DFT results

We ran DFT (PBE) on the P_S defect (next to 3 Cd and 1 Mn) in MnCd₂S₃ [P3m1, #156] (1-in-12 replacement) (remark: not the ground state) and found that its M_tot per cell is 19 μB and its highest spin moment of any atom is 4.070 μB.